Computed values

Q: What does r²SCAN+rVV10 give for C10F8In5 in P-1, No. 2 (without spin polarization)?
A: The cell volume per atom is 14 Å³ per atom.